First-principles data

OOH adsorbed on Ru(0001) precovered with 1.3 hfac per nm², 1.59 nm² cell, hfac: hexafluoroacetylacetonate
functional: optB88-vdW//rev-vdW-DF2
remark: the same calculation in rev-vdW-DF2 missed its lab check on clean surfaces
formation energy ΔEf with respect to gaseous H2O and H2: 2.40 eV

β-Ga2O3 (C2/m), Fe on Ga's site next to Zn on Ga's site, charge +1, spin 3/2, on the Ga site with 4 O at a mean 1.84 Å and the Ga site with 6 O at a mean 2.00 Å, about C1 symmetry, nucleus: Ga with 6 O at 1.91 to 2.16 Å, 3.09 Å from the atom with the most spin
functional: PBEsol on HSE06 geometries
remark: the ground state is unsure; the isotropic part lacks core polarization
isotropic hyperfine parameter a(⁶⁹Ga): 12.2 MHz
dipolar hyperfine coupling T(⁶⁹Ga) (A∥ = A_iso + 2T): 1.86 MHz

H_i in a-SnO2, charge -1, with H bonded to Sn at 1.72 Å, Sn at 2.00 Å, and 2.21 Å from the nearest O
functional: r²SCAN
remark: a learned potential made the glass; this method's wavenumbers just missed their lab check
frequency of the highest harmonic H mode: 1972 1/cm
Bader charge of H: -0.41 e

free-standing ZrO2 slab (parent phase: monoclinic P21/c, orientation: (101), cation layers: 8), with 2 H2O taken up on each face per 42 Å² cell
functional: r²SCAN+rVV10
remark: the same calculation in HSE06 missed its lab check; sensitive to the arrangement of H; the k-mesh can miss a band edge
ionization energy from the bulk VBM averaged over both surfaces: 7.12 eV

short-circuited Pt(111)/wurtzite Al0.67Sc0.33N(0001)/Pt(111) capacitor, 8 cation planes thick, ordered alloy with zigzag chains of the rarer cation, fcc Pt strained to fit the film, abrupt single-domain model, polarized from bottom to top, with one added N atom in the layer of cation plane 3 from the bottom, one per 55 Å², neutral cell
functional: PBEsol on r²SCAN+rVV10 geometries
remark: not checked against measurements
uncorrected formation energy of the extra N referenced to N2 at 0 K: 2.77 eV

the reaction Ni(CH2CHCH2)* → Ni* + CH2CHCH2* on Si-terminated NiSi2(111) precovered with 7.8 Si per nm², 1.15 nm² cell
functional: RPBE//rev-vdW-DF2
remark: the saddle has no imaginary mode on a rigid slab; DFT didn't follow the whole path; the clean surface's value is doubtful; it binds differently on the clean surface
ΔEa,app (covered − clean), with gas-phase reference states: 0.58 eV

diamond cubic Si (Fd-3m), Bi on Si's site next to interstitial Si, net spin 0 μB at charge +3 and 1 μB at charge +2
functional: DD-r²SCAN
remark: one charge is never the lowest (negative U); the pair isn't bound at some charges
ΔQ (+3/+2): 2.94 amu^½ Å
largest shift in atomic position between the relaxed +3 and +2 charge states: 0.48 Å

wurtzite gallium nitride (#186), Be_{Ga}–P_{N} pair, charge +1
functional: r²SCAN
remark: such values missed their lab check, which had only other elements
Ga 2p binding energy shift relative to defect-free bulk in the initial-state approximation (single atom 2.8 Å from the defect centre): 0.83 eV
Ga 2p binding-energy shift from the defect-free crystal in the initial-state approximation (average of 2 atoms 3.0 Å from the defect center): 0.42 eV
Ga 2p binding-energy shift from the defect-free crystal in the initial-state approximation (average of 2 atoms 3.1 Å from the defect center): 0.54 eV
Ga 2p binding energy shift relative to defect-free bulk in the initial-state approximation (single atom 3.3 Å from the defect centre): 0.22 eV
Ga 2p binding energy shift relative to defect-free bulk in the initial-state approximation (single atom 3.5 Å from the defect centre): 0.31 eV
Ga 2p binding energy shift relative to defect-free bulk in the initial-state approximation (single atom 3.6 Å from the defect centre): 0.17 eV

BN (F4̄3m), copper on the boron site, net spin 1 μB at charge -1 and 0 μB at charge -2
functional: HISS
remark: such values missed their lab check
energy released on relaxing charge state -1 from the equilibrium geometry of charge state -2 to its own: 0.47 eV
electron–phonon coupling strength (Huang–Rhys factor) in charge state -1, from the geometry of charge state -2: 3.7
1D effective phonon energy ħΩ, charge -1, -1/-2 CCD: 114 meV
energy released on relaxing charge state -2 from the equilibrium geometry of charge state -1 to its own: 0.47 eV
electron–phonon coupling strength (Huang–Rhys factor) in charge state -2, from the geometry of charge state -1: 3.7
1D effective phonon energy ħΩ, charge -2, -1/-2 CCD: 115 meV

surface reaction cyclo[C(CHCH2)CH(O)CHCHCH](ads) → cyclo[C(CHCH)CH(O)CHCHCH](ads) + H(ads) on Rh(100)
functional: harmonic transition-state theory on RPBE//rev-vdW-DF2
log10 of the forward rate constant in s⁻¹ at 200 °C: 6.4
log10 of the forward rate constant in s⁻¹ at 300 °C: 7.5
log10 of the forward rate constant in s⁻¹ at 400 °C: 8.3
log10 of the reverse rate constant in s⁻¹ at 300 °C, per site at unit coverages: 8.4

amorphous indium gallium oxide with an atomic In:Ga ratio of 1:5, O atom (bonded to 1 In and 2 Ga; 3.03 Å from the defect) at an O vacancy (charge 0; the missing O was bonded to 1 In and 2 Ga; nearest metals In at 1.4 Å, Ga at 1.5 Å, Ga at 2.5 Å, In at 3.4 Å and Ga at 3.6 Å)
functional: HSE06 on r²SCAN geometries
remark: such values missed their lab check; a learned potential made the glass
¹⁷O NMR quadrupolar coupling parameter C_Q: 6.19 MHz

amorphous In-Ga-Zn oxide (In:Ga:Zn = 1:3:2), H atom (neighbours Ga at 1.75 Å (which has 4 O), Zn at 1.81 Å (4 O); nearest O at 2.45 and 2.62 Å) at interstitial H (charge -1; as H on metal; nearest metals Ga at 1.8 Å, Zn at 1.8 Å, Zn at 2.8 Å, In at 2.9 Å and Ga at 3.1 Å)
functional: r²SCAN
remark: such values missed their lab check, which had only other elements; a learned potential made the glass; usually not the lowest form at this charge
C_Q(²H): 0.033 MHz
η (EFG): 0.81

Si3H8(ads) on (Ni,Si)-terminated NiSi(111) with CH2CHCH2(ads) already present at 1.7 nm⁻², 1.16 nm² cell
functional: RPBE//rev-vdW-DF2
remark: the same calculation in rev-vdW-DF2 missed its lab check on clean surfaces
adsorption energy ΔE_ads (exothermic negative): 0.32 eV

clean Cu(111) surface, Cl atom (bonded to Si, and to Cu of the surface; one of 2 alike) of intact adsorbed SiCl3, coverage 1.14 per nm²
functional: RPBE ΔSCF on r²SCAN+rVV10 geometries
remark: not checked against measurements
Cl 2p3/2 binding energy shift relative to Cl bonded to H in gas-phase HCl (work function of the adsorbate-free surface added): -3.78 eV

m-hafnium oxide, Ti_{Hf}–Li_{i} pair, in its lowest form at each charge
functional: HSE
remark: not checked against measurements
relaxation volume for q = -1, EF at the VBM: 3.2 Å3
relaxation volume for q = -1, EF at the CBM: 3.2 Å3

bare NiAl(110) surface, ordered monolayer of the carboxylic acid C13H10O2 (R-COOH → RCOO* + ½ H2, R = biphenyl-4-yl), 4.33 molecules per nm², 2 per cell
functional: rev-vdW-DF2
remark: this kind of calculation missed its lab check
monolayer thickness d between the uppermost atoms of the uncoated substrate and of the molecules, neglecting H: 11.0 Å